Computed values

DFT (r2SCAN) run on Cs3ReO5 (space group Cmcm), neutral O vacancy (site 2 of 3), 36-atom cell, from the pure elements finished: defect formation enthalpy ΔHf = 3.39 eV
PET-MAD-S 1.6 (machine-learned potential) run on Cd5SSe3Te2Zn (space group Pm, monoclinic) finished: E_f = -0.70 eV atom⁻¹
hybrid DFT (HSE06) run on ordered Mg0.25Cd0.75Se (space group P-43m, cubic) finished: atomic volume = 28.3 Å³ per atom
optB88-vdW run on AgS3Ta (space group Cmcm, orthorhombic), Pt substitutional on Ag (PtAg), 1 out of 6 (remark: doubtful: it includes the strain energy of another functional's geometry) finished: energy of substitution = 1.15 eV
hybrid DFT (HSE06) run on Ti8Al (space group I4/mmm), (001) surface, 7.9 Å film finished: E_vac − EF = 3.78 eV
DFT (PBEsol) run on (11-20) CN2O2Sm2 surface (space group P-3m1, trigonal), 9.5 Å thick film (remark: doubtful) finished: D(E) averaged from about 0.2 eV below to about 0.2 eV above EF = 1.886 states/eV per atom, spin polarisation of the electronic states near the Fermi level = 100 %
DFT (r2SCAN) run on (100) CoO6Sr2Tc surface (space group I4/m, tetragonal), 8.2 Å thick film (remark: not the ground state) finished: total magnetic moment per atom = 0.20 μB per atom
DFT (r2SCAN) run on Cu4GeS4SiTe4Zn2 (space group Amm2, orthorhombic) finished: energy relative to the composition-weighted average of Cu2ZnGeS2Te2 and Cu2ZnSiS2Te2 in their Fmm2 forms = 0.829 meV per atom
r2SCAN+rVV10 run on Ga2NiSc6 (space group P-62m, hexagonal), neutral Ga-on-Sc antisite defect (GaSc) (13-fold site), relative to the pure elements, supercell of 27 atoms finished: defect formation enthalpy ΔHf = 0.45 eV
DFT (r2SCAN) run on AgCl3Mg (space group R-3, rhombohedral), neutral Cl vacancy (VCl), cell size N_atoms = 40 finished: total spin moment ms of the cell = 1 μB, largest local magnetic moment (spin contribution) = 0.149 μB
DFT (PBEsol) run on (010) InNb2Ti2 surface (space group C2/m, monoclinic), 11.1 Å thick film finished: E_vac − EF = 4.24 eV
DFT (PBEsol) run on CrMg3Pt12 (space group P4/mmm, tetragonal), Pd substitutional on Pt (PdPt) (site 3 of 5), 1 out of 24 finished: lattice parameter a = 3.889 Å, unit-cell parameter c = 15.62 Å, ⟨d⟩ from the doped site to its 12 NNs = 2.771 Å, relative change in volume per atom = -0.044 %